- O6Si2Sn [#21]: r²SCAN (remark: doubtful: it includes the strain energy of another functional's geometry) formation enthalpy -2.49 eV/atom
- SrAl2TiO6 [P4/mmm]: SCAN formation enthalpy -2.98 eV/atom
- KMn11O17 [#160]: PBE+U formation enthalpy -1.95 eV/atom
- S4TiZr [#125], started as Pban: r²SCAN+rVV10 formation enthalpy -1.50 eV/atom
- NbRu2Ti [#225]: PET-MAD-S 1.6 (machine-learned potential) formation enthalpy -0.56 eV/atom
- O6ScSr2Ta [#148]: AM05 (remark: doubtful: it includes the strain energy of another functional's geometry) formation enthalpy -3.19 eV/atom
- GeO8Si2Ti [#156]: r²SCAN formation enthalpy -2.70 eV/atom
- Hf5N6Zr [#12]: GGA-PBE (remark: doubtful: it includes the strain energy of another functional's geometry) formation enthalpy -1.90 eV/atom